Simulation summary

formula & space group & functional & dip position in the reflection spectrum [nm] & reflectivity at the dip wavelength [%] \\
\hline
La2Ni4AgSb3 & P-4m2, No. 115 & DFT (r2SCAN) & 400 & 34 \\